DFT results

A surface Ru atom (bonded to 6 Al and 4 Ru, and to Si and Cl of the adsorbate; 0.2 Å above the adsorbate-free surface's top heavy atom) beside reacted SiHCl3 (split into Cl2Si (on Ru), H (on Ru) and Cl (on Al and Ru)) on clean RuAl(110) (coverage 1.00 per nm²) was studied in r²SCAN+rVV10 (remark: other products may be lower), where its shortest bond length Ru-Al equals 2.56 Å, its longest bond length Ru-Al equals 2.72 Å, its shortest bond length Ru-Ru equals 2.94 Å, its longest bond length Ru-Ru equals 3.13 Å, its bond length Ru-Si (to the adsorbate) equals 2.39 Å and its bond length Ru-Cl (to the adsorbate) equals 2.47 Å.